DFT results

Q: What does HSE06@PBE give for the trigonal InAlPSb (11-20) surface (space group #156) (8.5-Å-thick slab)?
A: The ionization energy is 5.45 eV.

Task: estimate the HSE06 result for Fe substituting for B in BN (space group F-43m) (1 in 27).
Answer: substitution energy 7.01 eV

Q: What does HSE06 give for orthorhombic Ga<sub>3</sub>NAsSb (space group #44)?
A: The electronic density of states near the Fermi level (within about 0.2 eV) is 0.155 states/eV per atom.

Q: What does LDA give for Y at the Ti position in cubic TiCr<sub>2</sub> (space group #227) (1 out of 8)?
A: The electronic density of states near the Fermi level (within about 0.4 eV) is 0.838 states/eV per atom.

Q: What does PBEsol give for the rhombohedral MgCd<sub>4</sub>Se<sub>2</sub>Te<sub>3</sub> (11-20) surface (space group #160) (4.5-Å-thick slab)?
A: The computed energy band gap is 2.07 eV.

Q: What does HSE06 give for a (001) thin film of MoRu<sub>6</sub> (~12 Å slab cut parallel to the {210} planes of the cubic parent structure)?
A: The computed energy band gap is 0.00 eV.

Task: estimate the r2SCAN result for neutral antisite Ge on the Ti sublattice in half-Heusler TiPdGe (24 atoms/cell).
Answer: mean radial shift ⟨Δr⟩ of the defect's first neighbours (negative if inward) -0.015 Å and largest host-atom relaxation distance 0.043 Å

Q: What does PBEsol give for Si substituting for Al (site 1 of 2) in Al2B4N5As (space group Cm) (1 in 8) (remark: doubtful: the cell isn't fully relaxed)?
A: The electronic density of states near the Fermi level (within about 0.4 eV) is 0.058 states/eV per atom.

Task: estimate the r2SCAN result for La substituting for Y in YAuO2 (space group P63/mmc) (1 in 8).
Answer: substitution energy 0.53 eV

Q: What does MS-PBEl give for Cl at the S position (next to 3 In and 1 Rh) in orthorhombic RhIn<sub>2</sub>S<sub>4</sub> (space group #74) (1 out of 16) (remark: doubtful: it includes the strain energy of another functional's geometry)?
A: The substitution energy is -0.17 eV.

Task: estimate the r2SCAN+D3(BJ) result for tetragonal MgAg<sub>2</sub>SiS<sub>4</sub> (space group #121).
Answer: hole conductivity effective mass (directional harmonic mean) 1.148 m_0

Q: What does r2SCAN give for Fe substituting for Cu (site 2 of 2) in Cu3PSe4 (space group Pmn21) (1 in 12)?
A: The computed highest occupied to lowest unoccupied eigenvalue gap is 0.088 eV.